Simulation summary

Crystal & Space group & Case & Method & Remark & Result \\
\hline
L10 IrTa & - & neutral Ta$_\text{Ir}$ defect, 32-atom host supercell, Ta-rich regime & PET-MAD-S 1.6 (machine-learned potential) & - & E$_f$ 1.00 eV \\
ordered Hg$_{0.5}$Zn$_{0.5}$Se$_{0.25}$Te$_{0.75}$ & P$\bar{4}$m2 & Sb$_\text{Zn}$ defect, 1 out of 8 & r²SCAN+D3(BJ)-ATM & doubtful: it includes the strain energy of another functional's geometry & ΔE$_{sub}$ 2.42 eV \\
CuSrNaF$_6$ & P312 & neutral Ar$_\text{i}$ defect, cell size N$_{atoms}$ = 27 & WC & doubtful & total magnetic moment per cell 2 μ_B; largest on-site spin moment 1.101 μ_B \\
Bi$_2$Sc$_3$ZrLa$_4$Sb$_2$ & C2 & - & DFT-HSE06 & - & atomic volume 29.1 Å³ per atom \\